Simulation summary

| Formula | Space group | System | Theory | Remark | Result |
|---|---|---|---|---|---|
| InSSiTe2 | C2 | at 2 GPa | r2SCAN+D3(BJ) | without LO-TO splitting | top zone-centre optical mode 540 cm^-1 |
| GeMo5Si4 | P4/mmm | - | HSE06 | doubtful | D(E) averaged from about 0.2 eV below to about 0.2 eV above E_F 0.855 states/eV per atom |